First-principles data

## Ag2AlBO4 [I-4, #82]
r2SCAN meta-GGA results
heat of formation: -1.9 eV/atom

## L12 CrPt3
DFT (PBEsol) results
heat of formation: -0.2 eV/atom

## In5N2As2Sb [Cm, #8], (010) facet, slab thickness = 8.0 Å
r2SCAN meta-GGA results
electron affinity: 4.2 eV

## Al4PAs3 [I-42m], Ge substituting for P, 1 in 5
r2SCAN meta-GGA results
remark: doubtful: the moment doesn't fit the electron count, so bands are partly filled on this k-mesh
net magnetic moment of the simulation cell (spin only): 0.750 μ_B
largest single-site spin moment (m_max): 0.105 μ_B

## Sc2Au4ZnGa [R-3m, #166], (10-10) facet, slab thickness = 6.6 Å
HSE06 hybrid DFT results
work function φ: 4.0 eV

## RbLi2AcSb2 [C2/m, #12]
SevenNet-l3i5 (machine-learned potential) results
polycrystalline shear modulus in the Voigt-Reuss-Hill approximation: 10.11 GPa
modulus of elasticity (Hill average): 25.82 GPa
elastic stiffness coefficient c11: 35.20 GPa
elastic stiffness coefficient c12: 9.99 GPa
elastic stiffness coefficient c13: 13.71 GPa
elastic stiffness coefficient c33: 28.30 GPa

## Ga3AlAs4 [Cm, #8]
mBJ results
theoretical maximum gap around the Fermi energy: 1.565 eV
theoretical energy gap between occupied and unoccupied states: 1.565 eV
measured: Ga0.75Al0.25As (alloy, F-43m): band gap = 1.81 eV (film, 300 K, direct, reflectivity)

## VW, (100) film, about 8 Å thick, with Zr for the outermost V
DFT (PBEsol) results
work function φ: 3.9 eV

## hexagonal InGaO3, Ta dopant on a Ga site (Ta_{Ga}), 1 of 6 replaced
DFT (PBEsol) results
theoretical maximum gap around the Fermi energy: 1.246 eV
theoretical energy gap between occupied and unoccupied states: 0.000 eV
measured: undoped InGaO3 (β-Ga2O3 type, C2/m): band gap = 3.3 eV (approximate)

## rhombohedral Bi2Se3, Sb dopant on a Se site (Sb_{Se}) (3-fold site), 1 of 21 replaced
r2SCAN+D3(BJ) results
substitution energy E_sub: 1.5 eV

## MnAu2Zn, (110) film, thickness: approx. 9 Å
PBEsol+DMFT results
largest screened d-shell local moment in the paramagnetic phase: 3.859 μ_B
instantaneous d-shell moment (maximum over sites): 3.928 μ_B

## Cd4Hg2MgZnTe8 [P1, #1]
r2SCAN meta-GGA results
average volume per atom: 34 Å3/atom